compound, symmetry, system, functional, remark, change in the rigid work of separation per H atom (from the pure crystal's) [eV], peak traction (in rigid separation) [GPa], relative change in the peak traction (from the pure crystal's) [%]
Nb, Im-3m, "cleavage through a sheet of interstitial H in the (110) plane, hydrogen sheet concentration 3.24/nm², equivalent to 1 in every 4 primitive planar cells, neutral supercell, split at an interlayer distance of 2.34 Å", r2SCAN, not checked against measurements, -0.16, 27.3, 7.7